When Ba2MnHfSe5 (Cmc21, no. 36) is calculated with r2SCAN+rVV10, the Ba 5p orbital occupancy per atom is 6.0, the normalized first moment of the occupied Ba 5p projected density of states about the VBM is -12.44 eV, the Mn 3d orbital occupancy per atom is 5.3, the normalized first moment of the occupied Mn 3d projected density of states about the VBM is -2.37 eV, the Hf 5d orbital occupancy per atom is 2.6 and the Se 4p orbital occupancy per atom is 5.0.

We ran r2SCAN meta-GGA on NiCu3 (I4/mmm, no. 139) and found that its Ni 3d orbital occupancy per atom is 9.0, its occupied Ni 3d band center relative to the Fermi level is -1.32 eV, its Cu 3d orbital occupancy per atom is 9.8 and its occupied Cu 3d band center relative to the Fermi level is -2.94 eV.

We ran r2SCAN meta-GGA on HfZrCo2Sb2 (Pm, no. 6) and found that its Hf 5d orbital occupancy per atom is 3.1, its normalized first moment of the occupied Hf 5d projected density of states about the VBM is -2.06 eV, its Zr 4d orbital occupancy per atom is 3.2, its normalized first moment of the occupied Zr 4d projected density of states about the VBM is -1.90 eV, its Co 3d orbital occupancy per atom is 8.1 and its normalized first moment of the occupied Co 3d projected density of states about the VBM is -1.14 eV.

When ZnInGa3 (I4mm, no. 107) is calculated with r2SCAN meta-GGA, the Zn 3d orbital occupancy per atom is 9.9, the occupied Zn 3d band center relative to the Fermi level is -7.85 eV, the In 5s orbital occupancy per atom is 1.5, the occupied In 5s band center relative to the Fermi level is -4.09 eV, the In 5p orbital occupancy per atom is 1.5 and the occupied In 5p band center relative to the Fermi level is -3.82 eV.

We ran r2SCAN+rVV10 on C6H18F4GeP2 (P21/c, no. 14) and found that its P 3p orbital occupancy per atom is 2.6, its normalized first moment of the occupied P 3p projected density of states about the VBM is -3.27 eV, its H 1s orbital occupancy per atom is 0.7, its normalized first moment of the occupied H 1s projected density of states about the VBM is -4.89 eV, its F 2p orbital occupancy per atom is 5.6 and its normalized first moment of the occupied F 2p projected density of states about the VBM is -2.42 eV.

When CaNi(AsO4)(OH) (P212121, no. 19) is calculated with r2SCAN+U, the Ni 3d orbital occupancy per atom is 8.2, the normalized first moment of the occupied Ni 3d projected density of states about the VBM is -2.67 eV, the H 1s orbital occupancy per atom is 0.3, the normalized first moment of the occupied H 1s projected density of states about the VBM is -6.66 eV, the As 4s orbital occupancy per atom is 0.5 and the normalized first moment of the occupied As 4s projected density of states about the VBM is -9.42 eV.

We ran r2SCAN+rVV10 on CoOs(NH3)6(SCN)6 (P-1, no. 2) and found that its N 2p orbital occupancy per atom is 4.0, its normalized first moment of the occupied N 2p projected density of states about the VBM is -5.72 eV, its H 1s orbital occupancy per atom is 0.4, its normalized first moment of the occupied H 1s projected density of states about the VBM is -8.18 eV, its S 3p orbital occupancy per atom is 4.2 and its normalized first moment of the occupied S 3p projected density of states about the VBM is -3.74 eV.

We ran r2SCAN+rVV10 on KCeTe2 (R-3m, no. 166) and found that its K 3p orbital occupancy per atom is 6.0, its normalized first moment of the occupied K 3p projected density of states about the VBM is -14.18 eV, its Ce 5d orbital occupancy per atom is 1.8, its Ce 4f orbital occupancy per atom is 1.2, its normalized first moment of the occupied Ce 4f projected density of states about the VBM is -0.16 eV and its Te 5s orbital occupancy per atom is 1.7.